Calculated properties

Cr2ZnC (space group P63/mmc) by r²SCAN -> absorptive part of the interband relative permittivity at 3 eV 15, absorptive part of the interband relative permittivity at 5 eV 11
AuPt4Nb5 (space group P4/mmm) by r²SCAN -> absorptive part of the interband relative permittivity at 3 eV 16, absorptive part of the interband relative permittivity at 5 eV 13
YRuIn2 (space group Cmcm) by r²SCAN -> absorptive part of the interband relative permittivity at 3 eV 18, absorptive part of the interband relative permittivity at 5 eV 7.9
BaLa2Te3 (space group Immm) by r2SCAN+rVV10 -> absorptive part of the interband relative permittivity at 0.5 eV 20, absorptive part of the interband relative permittivity at 0.75 eV 3.8, absorptive part of the interband relative permittivity at 1 eV 1.6, absorptive part of the interband relative permittivity at 1.25 eV 2.1, absorptive part of the interband relative permittivity at 1.5 eV 3.5, absorptive part of the interband relative permittivity at 2 eV 2.1
Cu2Pt3Fe2 (space group Cmmm) by r²SCAN -> absorptive part of the interband relative permittivity at 3 eV 16, absorptive part of the interband relative permittivity at 5 eV 5.5
La2MgFe2 (space group Cmmm) by r²SCAN -> absorptive part of the interband relative permittivity at 3 eV 11, absorptive part of the interband relative permittivity at 5 eV 4.8
Zn4PtY (space group Cmcm) by r²SCAN -> absorptive part of the interband relative permittivity at 0.5 eV 124, absorptive part of the interband relative permittivity at 0.75 eV 78, absorptive part of the interband relative permittivity at 1 eV 54, absorptive part of the interband relative permittivity at 1.25 eV 35, absorptive part of the interband relative permittivity at 1.5 eV 26, absorptive part of the interband relative permittivity at 2 eV 14
Ru2Y2Si (space group C2/c) by r²SCAN -> absorptive part of the interband relative permittivity at 0.5 eV 43, absorptive part of the interband relative permittivity at 0.75 eV 46, absorptive part of the interband relative permittivity at 1 eV 39, absorptive part of the interband relative permittivity at 1.25 eV 30, absorptive part of the interband relative permittivity at 1.5 eV 25, absorptive part of the interband relative permittivity at 2 eV 21
Rh4SiSb3 (space group Pm) by r²SCAN -> absorptive part of the interband relative permittivity at 0.5 eV 22, absorptive part of the interband relative permittivity at 0.75 eV 13, absorptive part of the interband relative permittivity at 1 eV 14, absorptive part of the interband relative permittivity at 1.25 eV 17, absorptive part of the interband relative permittivity at 1.5 eV 18, absorptive part of the interband relative permittivity at 2 eV 22
Y2NiZn (space group Amm2) by r²SCAN -> absorptive part of the interband relative permittivity at 3 eV 7.8, absorptive part of the interband relative permittivity at 5 eV 4.1
L12 Pd3Mn (space group Pm-3m) by r²SCAN -> absorptive part of the interband relative permittivity at 3 eV 12, absorptive part of the interband relative permittivity at 5 eV 5.4
CuPt3La2Sb4 (space group P-4m2) by r²SCAN -> absorptive part of the interband relative permittivity at 3 eV 12, absorptive part of the interband relative permittivity at 5 eV 7.8
Hf3CN2 (space group P-3m1) by r²SCAN -> absorptive part of the interband relative permittivity at 3 eV 2.5, absorptive part of the interband relative permittivity at 5 eV 6.6
Au2AgPd (space group P4/mmm) by r²SCAN -> absorptive part of the interband relative permittivity at 3 eV 8.8, absorptive part of the interband relative permittivity at 5 eV 4.8
Ir12Mg2Si7 (space group P-6) by r²SCAN -> absorptive part of the interband relative permittivity at 3 eV 17, absorptive part of the interband relative permittivity at 5 eV 8.9
Cu9Ni3La (space group C2/m) by r²SCAN -> absorptive part of the interband relative permittivity at 3 eV 12, absorptive part of the interband relative permittivity at 5 eV 6.1